Q: What does DFT (r2SCAN) give for orthorhombic V$_{2}$ZrS (No. 63)?
A: The V/N is 14.8 Å^3/atom.

Task: estimate the DFT (LDA) result for trigonal NiCd$_{2}$O$_{3}$ (No. 164) (spins parallel).
Answer: max. atomic spin moment m$_{s}$ 1.445 Bohr magnetons